## NaHSe (No. 12)
optB88-vdW results
remark: doubtful
hole effective mass (harmonic mean over directions): 1.224 mₑ

## UCu<sub>2</sub>As<sub>2</sub> (No. 164)
DFT-r2SCAN results
enthalpy of formation: -0.58 eV/atom

## BiOF (No. 166), +3% shear strain between [1-100] and [0001]
r2SCANh results
theoretical direct gap E<sub>g</sub>,dir: 4.419 eV
experimental value: unstrained BiOF (P4/nmm): band gap 3.4 eV

## Pd<sub>5</sub>P (No. 12)
MACE-MPA-0 (machine-learned potential) results
enthalpy of formation: -0.33 eV/atom

## EuCuTeF (No. 129)
vdW-DF2 results
cell volume per atom: 22.5 Å³ per atom

## Ba<sub>2</sub>Cu<sub>2</sub>Te<sub>2</sub>Se (No. 12)
DFT-PBEsol results
conduction-band effective mass: 0.43 mₑ

## Hf4GaC3 (P63/mmc)
DFT-PBEsol results
density of electronic states g(E) within roughly 0.4 eV on either side of the Fermi level: 0.212 states/eV per atom

## Ti<sub>4</sub>Mo<sub>3</sub> (No. 12)
SevenNet-l3i5 (machine-learned potential) results
bulk elastic modulus: 165 GPa

## RbCdCl<sub>2</sub>Br (No. 123), +2% uniaxial strain along [001], other dimensions held
CHGNet 0.3.0 (machine-learned potential) results
strain energy per atom: 1.313 meV per atom
longitudinal stress in uniaxial tension (+) or compression (−): 0.636 GPa

## Ta<sub>2</sub>Au<sub>2</sub>C (No. 166)
DFT-PBEsol results
enthalpy of formation: -0.40 eV/atom

## Au<sub>6</sub>NiBi (No. 123), on the lattice of Pd6NiBi
PBEsol+DMFT results
theoretical band gap: 0.00 eV

## Cu<sub>2</sub>Pb<sub>2</sub>PBi<sub>3</sub> (No. 5)
DFT-r2SCAN results
average distance from the Pb site to its first coordination shell: 2.653 Å